Computed values

| crystal | space group | system | theory | remark | result |
|---|---|---|---|---|---|
| orthorhombic Mg2VO3 | Immm | +1% axial strain in the [010] direction | r2SCAN | - | volume 10 Å³/atom |
| trigonal CdHg3Zn4Se8 | P3m1 | ε_biax = +1.6% in the (10-10) plane | BEEF-vdW | - | computed band gap 0.0 eV |
| trigonal CoNi2CuSn4 | P3m1 | - | HSE06 | doubtful: it includes the strain energy of another functional's geometry | energy of formation -0.1 eV/atom |
| BaSrCl4 | P4/mmm | +2.4% biaxial strain in the (110) plane, other dimensions held | PBEsol | - | mean electron mass 0.48 m_e |
| orthorhombic LaGaAsBi | C222_1 | - | HSE06 | doubtful | density of states within about 0.2 eV of the Fermi level 0.019 states/eV per atom |
| tetragonal ZrVCu2Ge4 | P4mm | - | BLYP | - | density of states within about 0.2 eV of the Fermi level 0.345 states/eV per atom |
| Ta2ReTe3S3 | Cm | - | optPBE-vdW | - | energy of formation -0.6 eV/atom |
| CrAu2 | Pnma | - | HSE06 | not the ground state | density of states within about 0.4 eV of the Fermi level 0.305 states/eV per atom; spin polarisation near the Fermi level 15.45 %; largest spin moment on one atom 4.146 μB |
| WC-type ZrTe | - | +3% axial strain in the [1-100] direction | r2SCAN | - | energy relative to the unstrained cell 6.268 meV/atom; uniaxial stress, positive in tension 2.805 GPa |
| tetragonal V7Cu | I4/mmm | - | PET-OMat-S (machine-learned potential) | - | lowest optical phonon at the zone centre (negative if imaginary) 138.4 cm⁻¹ |
| cubic TbPtP | F-43m | - | PBEsol | - | energy of formation -1.0 eV/atom |
| rhombohedral OsP6O12 | R-3 | - | rev-vdW-DF2 | - | energy of formation -1.5 eV/atom |